When an O vacancy near the interface of amorphous Al2O3 on monolayer WSe2 (2.1 Å into the amorphous Al2O3 from interface 1, total charge +1, reaction: H in the O vacancy → the vacancy + H on a nearby anion) is calculated with r²SCAN+rVV10 (remark: one path at one site in one model; may include a change elsewhere in the stack; an end point may not be fully relaxed; the end is hardly a minimum; the path dips below its start; the reactants have a lower arrangement; only H's modes are counted, with one too many at the saddle; not checked against measurements), the ΔZPE of the forward barrier for H is 0.053 eV, the zero-point energy correction to the forward activation energy, with deuterium is 0.037 eV, the ΔE_ZPE,rev (H) is -0.052 eV, the zero-point energy correction to the reverse barrier for deuterium is -0.037 eV, the reaction-energy shift from zero-point motion for ¹H is 0.105 eV and the zero-point vibrational energy (ZPVE) correction to the energy of reaction, deuterium case is 0.074 eV. We ran r2SCAN meta-GGA on a regular Si-N bond near the interface of Si3N4 on the polar faces of Al0.25Ga0.75N (1.1 Å into the amorphous Si3N4 from interface 2, the N face, (000-1), of Al0.25Ga0.75N against Si3N4, total charge 0, reaction: Si-N + H2O → Si-OH + H-N) (remark: one path at one site in one model; the bonds that change differ from those named; an end point may not be fully relaxed; may include a change elsewhere in the stack; more than one step, with one saddle converged; the path dips below its end; only H's modes are counted, with one too many at the saddle; not checked against measurements) and found that its ΔZPE of the forward barrier for H is -0.013 eV, its zero-point energy correction to the forward activation energy, with deuterium is -0.010 eV, its ΔE_ZPE,rev (H) is 0.004 eV, its zero-point energy correction to the reverse barrier for deuterium is 0.003 eV, its reaction-energy shift from zero-point motion for ¹H is -0.017 eV and its zero-point vibrational energy (ZPVE) correction to the energy of reaction, deuterium case is -0.012 eV. We ran r2SCAN meta-GGA on an N vacancy near the interface of SiO2 on the polar faces of GaN (0.7 Å into the GaN from interface 2, the N face, (000-1), of GaN against SiO2, total charge +1, reaction: among the atoms of the N vacancy + H2, a step that breaks Ga-H and Si-H and forms Ga-H and Si-H) (remark: one path at one site in one model; a more direct path may be much lower; the products have a lower arrangement; only H's modes are counted, with one too many at the saddle; not checked against measurements) and found that its ΔZPE of the forward barrier for H is -0.055 eV, its zero-point energy correction to the forward activation energy, with deuterium is -0.039 eV, its ΔE_ZPE,rev (H) is -0.023 eV, its zero-point energy correction to the reverse barrier for deuterium is -0.016 eV, its reaction-energy shift from zero-point motion for ¹H is -0.033 eV and its zero-point vibrational energy (ZPVE) correction to the energy of reaction, deuterium case is -0.023 eV. We ran r2SCAN meta-GGA on an As dangling bond backed by two Ga and one As, near the Al₂O₃/As-terminated GaAs(001) interface (1.2 Å into the GaAs from interface 1, the upper As-terminated (001) face of GaAs against Al2O3, total charge -1, reaction: As-H + H in a bond of the channel → bare As + H2) (remark: one path at one site in one model; the bonds that change differ from those named; only H's modes are counted, with one too many at the saddle; not checked against measurements) and found that its ΔZPE of the forward barrier for H is -0.031 eV, its zero-point energy correction to the forward activation energy, with deuterium is -0.022 eV, its ΔE_ZPE,rev (H) is -0.050 eV, its zero-point energy correction to the reverse barrier for deuterium is -0.035 eV, its reaction-energy shift from zero-point motion for ¹H is 0.019 eV and its zero-point vibrational energy (ZPVE) correction to the energy of reaction, deuterium case is 0.014 eV. When Si dangling bond back-bonded to two Si and one O near the HfO₂/Si(001) interface (0.6 Å into the Si from interface 2, the lower (001) face of Si against HfO2, total charge 0, reaction: Si• + H2O → Si-OH + H) is calculated with r2SCAN meta-GGA (remark: one path at one site in one model; the released atom ends up bonded, not free; the start was held apart, and is no minimum; more than one step, with one saddle converged; the path dips below its start; only H's modes are counted; not checked against measurements), the ΔZPE of the forward barrier for H is -0.191 eV, the zero-point energy correction to the forward activation energy, with deuterium is -0.135 eV, the ΔE_ZPE,rev (H) is -0.071 eV, the zero-point energy correction to the reverse barrier for deuterium is -0.050 eV, the reaction-energy shift from zero-point motion for ¹H is -0.120 eV and the zero-point vibrational energy (ZPVE) correction to the energy of reaction, deuterium case is -0.085 eV. We ran r2SCAN meta-GGA on missing O atom near the interface of amorphous Al₂O₃ with amorphous SiO₂ (0.9 Å into the amorphous SiO2 from interface 1, total charge 0, reaction: Si-Si + H2O → Si-OH + H-Si) (remark: one path at one site in one model; an end point may not be fully relaxed; more than one step, with one saddle converged; the path dips below its end; the products have a lower arrangement; only H's modes are counted; not checked against measurements) and found that its ΔZPE of the forward barrier for H is -0.157 eV, its zero-point energy correction to the forward activation energy, with deuterium is -0.111 eV, its ΔE_ZPE,rev (H) is -0.092 eV, its zero-point energy correction to the reverse barrier for deuterium is -0.065 eV, its reaction-energy shift from zero-point motion for ¹H is -0.065 eV and its zero-point vibrational energy (ZPVE) correction to the energy of reaction, deuterium case is -0.046 eV. When a threefold-coordinated Si atom with one dangling bond and three C neighbours, near the interface between SiO₂ and 4H-SiC(11̄00) (0.2 Å into the 4H-SiC from interface 1, total charge 0, reaction: Si• + H2O → Si-OH + H) is calculated with r2SCAN meta-GGA (remark: one path at one site in one model; the products have a lower arrangement; only H's modes are counted; not checked against measurements), the ΔZPE of the forward barrier for H is -0.232 eV, the zero-point energy correction to the forward activation energy, with deuterium is -0.164 eV, the ΔE_ZPE,rev (H) is -0.019 eV, the zero-point energy correction to the reverse barrier for deuterium is -0.013 eV, the reaction-energy shift from zero-point motion for ¹H is -0.213 eV and the zero-point vibrational energy (ZPVE) correction to the energy of reaction, deuterium case is -0.151 eV. When an Si2N• center near the Si₃N₄/Si(001) interface (3.0 Å into the amorphous Si3N4 from interface 1, total charge 0, reaction: N-H + H′2 → N-H′ + HH′) is calculated with r2SCAN meta-GGA (remark: one path at one site in one model; the products have a lower arrangement; only H's modes are counted; not checked against measurements), the ΔZPE of the forward barrier for H is -0.016 eV, the zero-point energy correction to the forward activation energy, with deuterium is -0.011 eV, the ΔE_ZPE,rev (H) is -0.056 eV, the zero-point energy correction to the reverse barrier for deuterium is -0.040 eV, the reaction-energy shift from zero-point motion for ¹H is 0.040 eV and the zero-point vibrational energy (ZPVE) correction to the energy of reaction, deuterium case is 0.029 eV. When an O dangling bond (backed by one Si) near the interface of amorphous SiO2 on monolayer MoS2 (1.6 Å into the amorphous SiO2 from interface 1, total charge 0, reaction: O-H + H′2 → O-H′ + HH′) is calculated with r²SCAN+rVV10 (remark: one path at one site in one model; only H's modes are counted; the same calculation in HSE06 missed its lab check), the ΔZPE of the forward barrier for H is 0.008 eV, the zero-point energy correction to the forward activation energy, with deuterium is 0.006 eV, the ΔE_ZPE,rev (H) is 0.010 eV, the zero-point energy correction to the reverse barrier for deuterium is 0.007 eV, the reaction-energy shift from zero-point motion for ¹H is -0.001 eV and the zero-point vibrational energy (ZPVE) correction to the energy of reaction, deuterium case is -0.001 eV.